Calculated properties

compound  symmetry  case  functional  result
monoclinic Ca₂CuWO₆  C2/m  -  hybrid DFT (HSE06)  largest atomic spin magnetic moment 0.757 Bohr magnetons
orthorhombic HfSiO₄  Cmmm  biaxially strained by +2.4% in the (010) plane  MACE-MPA-0 (machine-learned potential)  strain energy 23.83 meV/atom; mean biaxial stress (tension positive) 14.80 GPa